First-principles data

When a Ga atom (with a share of the trapped electrons; neighbours O at 1.89, 1.93 and 1.93 Å; nearest metal In at 2.64 Å; 3.13 Å from the defect) at interstitial H (charge -1; as a hydroxyl; nearest metals Ga at 2.4 Å, Zn at 2.6 Å, In at 2.8 Å, Ga at 3.1 Å and Zn at 3.3 Å) in am-InGaZnO₄ is calculated with r²SCAN (remark: such values missed their lab check; a learned potential made the glass; metals trap two of the electrons, and in HSE06 such forms are almost never as stable as charge +1; includes a lasting rearrangement of the glass), the NQCC C_Q for Ga-71 is -19.6 MHz and the asymmetry parameter of the nuclear quadrupole interaction is 0.57.